Calculated properties

crystal; symmetry; system; functional; calculated smallest direct gap [eV]
BiHgBaRb; F-43m; (110) slab, thickness t = 11.9 Å; r²SCAN; 1.065